Computed values

Q: What does r2SCAN give for Ag3 Mg3 Sc4 (P4/nmm, #129)?
A: The volume is 21 Å³/atom.

Task: estimate the r2SCAN result for Sc2AlN3 (Pmn21).
Answer: calculated band gap 0.5 eV

Q: What does r2SCAN give for O4 Se2 Sr1 V2 (P1, #1)?
A: The formation energy is -2.2 eV/atom.

Task: estimate the r2SCAN+rVV10 result for O7 Ta1 V1 Zr1 (P2_1/m, #11).
Answer: calculated band gap 3.3 eV